Calculated properties

C₁₄H₈Hg₂I₄S₆ (P-1, No. 2), (001) in-plane biaxial strain of +0.75%; HSE06+D3; computed VBM–CBM gap 2.70 eV
Ca₃PBrCl₂ (P4/mmm, No. 123); r2SCANh; computed VBM–CBM gap 2.65 eV
Au2CuSn (R3m); HSE12+SOC; computed VBM–CBM gap 0.00 eV
orthorhombic PbCsBr₃ (Pnma, No. 62), uniaxial strain ε = -1.6% along [010]; HSE06; computed VBM–CBM gap 3.83 eV
C12H12N2Te2 (P-1), +2.4% uniaxial strain along [001]; DD-RSH-CAM; computed VBM–CBM gap 3.11 eV
CaSnCl₄ (calcium tin chloride) (C2/m, No. 12), (100) in-plane biaxial strain of +3.6%; RS-DDH; computed VBM–CBM gap 4.62 eV
intermetallic LiLuNiPb (F-43m, No. 216), (001) in-plane biaxial strain of +1.5%; PBE0-1/3 (remark: doubtful: the k-points may have missed a band edge, or a crossing of bands); computed VBM–CBM gap 1.02 eV
Ga₄NPAs₂ (Pmm2, No. 25); HSE06; computed VBM–CBM gap 0.78 eV